Calculated properties

formula	space group	system	method	remark	result
zinc-blende GaAs	F-43m	vacancy of As, charge -1, atom: As with 4 Ga at 2.44 to 2.49 Å, 4.0 Å from the defect	PBEsol ΔSCF on r2SCAN geometries	such values missed their lab check; one k-point can split like atoms by about 0.3 eV	core-level As 3d binding-energy shift (relative to the perfect crystal) -0.37 eV
diamond cubic Si	Fd-3m	As on Si's site next to As on Si's site, charge 0, atom: As with 3 Si at 2.40 Å, part of the defect	r2SCAN ΔSCF	such values missed their lab check; one k-point can split like atoms by about 0.3 eV	core-level As 3d binding-energy shift (relative to As on Si's site at charge +1) -1.26 eV; initial-state part of the As 3d shift (relative to As on Si's site at charge +1) -1.30 eV; final-state (screening) part of the As 3d shift (relative to As on Si's site at charge +1) 0.04 eV
Al2O3-covered, arsenic-terminated In0.5Ga0.5As(001)	-	As atom (bonded to 1 H at 1.50 Å, 1 As at 2.48 Å, 1 Ga at 2.57 Å and 1 In at 2.66 Å; 1.4 Å into the In0.5Ga0.5As from the interface) in a stack	r2SCAN ΔSCF on HSE06 geometries	atoms' shifts narrowly missed their lab check; one small model of the interface; the alloy is an ordered stand-in	core-level As 3d binding-energy shift (relative to the mean line inside the In0.5Ga0.5As) 1.02 eV
α-quartz SiO2	-	fluorine at an interstitial site complexed with an arsenic dopant on a silicon site, charge 0, atom: As with 4 O at 1.71 to 1.76 Å and 1 F at 1.77 Å, part of the defect	r2SCAN ΔSCF	such values missed their lab check	core-level As 3d binding-energy shift (relative to As on Si's site at charge +1) -1.67 eV; initial-state part of the As 3d shift (relative to As on Si's site at charge +1) -1.63 eV; final-state (screening) part of the As 3d shift (relative to As on Si's site at charge +1) -0.04 eV
4H-SiC	P63mc	As on Si's site next to a vacancy of C, 4H polytype, charge +1, on the C site with 4 Si at 1.88 to 1.90 Å and the Si site with 4 C at 1.89 to 1.90 Å, atom: As with 3 C at 1.97 Å, part of the defect	PBEsol ΔSCF on r2SCAN geometries	such values missed their lab check	core-level As 3d binding-energy shift (relative to As on Si's site at charge +1) -1.38 eV
CuAu-type In0.5Ga0.5As	-	hydrogen at an interstitial site complexed with a missing indium atom, In and Ga in alternate (001) planes (the real alloy is mostly random), charge -2, atom: As with 2 Ga at 2.44 to 2.45 Å and 1 In at 2.61 Å, 2.3 Å from the defect	HSE06 ΔSCF on r2SCAN geometries	such values missed their lab check; one k-point can split like atoms by about 0.3 eV	core-level As 3d binding-energy shift (relative to the perfect crystal) -0.95 eV
wurtzite GaN	P6_3mc	hydrogen at an interstitial site complexed with an arsenic dopant on a nitrogen site, charge -1, atom: As with 4 Ga at 2.26 to 2.30 Å, part of the defect	HSE06 ΔSCF on r2SCAN geometries	such values missed their lab check	core-level As 3d binding-energy shift (relative to As on Ga's site at charge +2) -5.60 eV
zincblende AlAs	-	missing arsenic atom, charge +3, atom: As with 4 Al at 2.39 to 2.51 Å, 4.1 Å from the defect	PBEsol ΔSCF on r2SCAN geometries	such values missed their lab check	core-level As 3d binding-energy shift (relative to the perfect crystal) 0.95 eV